r2SCAN+rVV10//rev-vdW-DF2 predicts that the reaction CHCHCHC* → CHCHC* + CH* on Al-terminated θ-CuAl2(001) (remark: the same calculation in rev-vdW-DF2 missed its lab check) has an activation energy from the adsorbed reactant of 1.34 eV.